compound	case	method	result	measured
CeAl3	(111) film, ≈10 Å thick, Ce → La substitution at the outermost Ce sites	LDA	E_vac − E_F 3.34 eV	-
cubic AlSb(110) surface	film thickness 4.4 Å	PBEsol	E_vac − E_VBM 5.16 eV	ionisation energy 5.22 eV (single crystal, (110) face, 2e+17 carriers per cm³, 300 K, p-type, photoemission threshold)